Computed values

We ran r2SCAN meta-GGA on Ni2AuAl2 (space group P4/mbm, no. 127) (remark: metallic, and in good metals electrons carry most of the heat) and found that its ratio of bulk modulus to shear modulus is 2.62, its longitudinal sound velocity vL is 5.19 km/s, its transverse acoustic velocity is 2.61 km/s, its average acoustic velocity is 2.93 km/s, its Debye temp. is 370 K and its glass limit of κ_lat is 1.0 W/(m·K).